Computed values

compound & symmetry & case & method & result \\
\hline
NbMo3S8 & P-6m2 & +0.75% uniaxial strain along [0001] & PBE+D3(BJ) & a-axis lattice constant 3.185 angstrom; lattice constant c 24.15 angstrom; mass density 4.988 g/cc; mean NN distance 2.416 angstrom; minimum distance from S to its nearest neighbors 2.406 angstrom; longest center-to-vertex distance in the S coordination polyhedron 2.442 angstrom \\
trigonal HfPtSe$_{3}$Te & P3m1 & (0001)-plane biaxial strain: -1% & PBE+D3(BJ) & electronic DOS in a window of about ±0.2 eV centered on the Fermi energy 0.205 states/eV per atom; E$_{strained}$ − E$_{unstrained}$ 2.135 meV per atom; average in-plane stress (tensile positive) -1.422 GPa \\
monoclinic SnPbSeTe & Cm & - & SevenNet-l3i5 (machine-learned potential) & atomic volume 31 A^3/atom \\
tetragonal Li$_{2}$Ag$_{3}$ & I4/mmm & (001)-plane biaxial strain: +1.6% & DFT (PBEsol) & a-axis lattice constant 3.263 angstrom; lattice constant c 14.68 angstrom; mass density 7.171 g/cc; mean NN distance 2.700 angstrom; minimum distance from Li to its nearest neighbors 2.688 angstrom; longest center-to-vertex distance in the Li coordination polyhedron 3.263 angstrom \\
hexagonal CsLiO & P6$_{3}$/mmc & - & optB88-vdW & hole effective mass m$_{h}$* harmonically averaged over directions 0.832 m0; Voigt–Reuss–Hill shear modulus 23.61 GPa; modulus of elasticity (Hill average) 59.84 GPa; elastic modulus C$_{11}$ 81.73 GPa; elastic modulus C$_{12}$ 31.48 GPa \\
orthorhombic Co$_{2}$RhAl & Immm & - & DFT (PBE) & electronic DOS in a window of about ±0.2 eV centered on the Fermi energy 0.962 states/eV per atom; average band velocity magnitude at E$_{F}$ 2.558 10⁵ m/s; spin polarisation of the electronic states near the Fermi level -63.59 %; largest local magnetic moment (spin contribution) 1.648 Bohr magnetons \\
tetragonal NaLaTi$_{2}$O$_{6}$ (sodium lanthanum titanate) & P4/mmm & [010] axis strained uniaxially by +1.2% & SevenNet-0 (machine-learned potential) & atomic volume 12 A^3/atom \\
orthorhombic Ge$_{5}$Si & Imm2 & [100] axis strained uniaxially by -3% & RPBE & E$_{strained}$ − E$_{unstrained}$ 8.188 meV per atom; uniaxial stress σ (positive in tension) -3.654 GPa \\
BiVO4 & P4/nbm & - & DFT-LDA & computed bandgap energy 1.3 eV \\
tetragonal InGaO$_{3}$ & I4/mcm & - & MACE-MPA-0 (machine-learned potential) & E$_{f}$ -1.6 eV atom⁻¹ \\
orthorhombic CdHgSTe & Pmm2 & - & Stillinger-Weber (force field) & minimum optical phonon frequency ω$_{min}$ at the Γ point (imaginary modes negative) 43.30 cm^-1 \\
rhombohedral MgZnSi$_{2}$O$_{6}$ & R3 & - & DFT (PBEsol) & elastic modulus C$_{13}$ 83.30 GPa; elastic modulus C$_{33}$ 321.6 GPa; elastic modulus C$_{44}$ 64.60 GPa; ν$_{VRH}$ 0.282; longitudinal acoustic velocity (polycrystalline average) 8.606 km s⁻¹; polycrystalline transverse sound velocity 4.738 km s⁻¹ \\